We ran r²SCAN on an O atom (bonded to 3 Ga; 3.88 Å from the defect) at an O vacancy holding two H (charge +2; as one H on metal and a hydroxyl; the missing O was bonded to 2 Ga and 1 Zn; nearest metals Ga at 1.8 Å, Ga at 2.1 Å, Zn at 2.5 Å, Ga at 2.9 Å and Ga at 3.1 Å) in amorphous GaZnO_x (Ga/Zn = 5/1) (remark: such values missed their lab check; a learned potential made the glass) and found that its ¹⁷O C_Q is -4.72 MHz and its electric-field-gradient (EFG) asymmetry η is 0.81. We ran r²SCAN on HSE06 geometries on a boron substitutional neighboring a boron substitutional (BC–BC) in cubic diamond (carbon) (charge -1, spin 1/2, about D3d symmetry, nucleus: C with 3 C at 1.53 to 1.54 Å and 1 B at 1.56 Å, 1.56 Å from the atom with the most spin, mean of 6 alike) (remark: in a test radical the isotropic part was over 25% off the all-electron value) and found that its carbon-13 contact hyperfine coupling is 3.96 MHz and its dipolar part of the ¹³C hyperfine interaction, (A∥ − A$_{iso}$)/2 is 3.28 MHz. We ran DD-PBE0 on V_O defect in amorphous In-Sn oxide, In/Sn = 9/1 (mean over sites, Fermi level at the conduction band minimum, against ½O2) (remark: a learned potential made the glass; not checked against measurements) and found that its E$_{form}$, charge state +2 is 2.17 eV. When B on Ni's site in amorphous Ni55W45 (mean over sites) is calculated with r²SCAN (remark: not checked against measurements; a learned potential made the glass), the energy of substitution with B and Ni chemical potentials taken from the bulk elements is -0.02 eV. When atomic N on the Ni/Si-terminated NiSi(010) surface (axes b < a < c, the most weakly bound atom of an adsorbed layer of 5.2 N atoms/nm² (3 per cell), with the others left on the surface, most stable site) is calculated with rev-vdW-DF2, the Δr$_{max}$ of the host atoms (due to all N in the cell) is 0.37 Å and the lattice distortion energy of the host per cell, induced by all N atoms together is 0.66 eV. When an ordered monolayer of the alcohol C8H18O (R-OH → RO* + ½ H2, R = octyl) on clean Ta(110) (4.35 molecules per nm², 1 per cell) is calculated with optB88-vdW on rev-vdW-DF2 geometries (remark: not checked against measurements), the energy of reaction per attached molecule starting from the unfunctionalised substrate and the gas (negative if downhill) is -3.08 eV. When an antiparallel bilayer of CdI2-type ZnBr2 on ZrSe2 midway between AbC AcB and AbC BaC stacking (sites lettered from the bottom, anions in capitals, strained to a common lattice) is calculated with optB86b-vdW (remark: not checked against measurements), the potential step ΔV (upper minus lower vacuum) is 112.1 mV. We ran LAK on r²SCAN geometries on an In atom (bonded to 5 O; to 6 O without the defect; 2.59 Å from the defect) at an O vacancy (charge 0; the missing O was bonded to 3 In and 1 Ga; nearest metals Ga at 1.6 Å, In at 2.1 Å, In at 2.6 Å, In at 2.6 Å and Ga at 3.6 Å) in amorphous InGaO_x (In/Ga = 1/1) (remark: such values missed their lab check, which had only other elements; a learned potential made the glass) and found that its quadrupole coupling constant C_Q of ¹¹⁵In is 196 MHz.